The complex formed by a H interstitial and an Al dopant on a Ga site in indium gallium zinc oxide [P2/m, no. 10] (Ga and Zn ordered in rows, charge +1, atom: Zn with 5 O at 1.93 to 2.25 Å, 2.2 Å from the defect) was studied in r2SCAN ΔSCF (remark: such values missed their lab check, which had only other elements), where its Zn 2p XPS chemical shift relative to the defect-free host equals 0.71 eV, its initial-state contribution to the Zn 2p core-level shift relative to the perfect crystal equals 0.69 eV and its final-state contribution to the Zn 2p core-level shift relative to the perfect crystal equals 0.02 eV.